When a (100) slab of hafnium ruthenium silicide HfRuSi (Pnma) (film 9.5 angstroms in thickness) is calculated with HSE, the WF is 4.8 eV.

We ran GGA-PBEsol on the (100) surface of RhPt5 (Cmmm) (7.8 Å film) and found that its WF is 5.6 eV.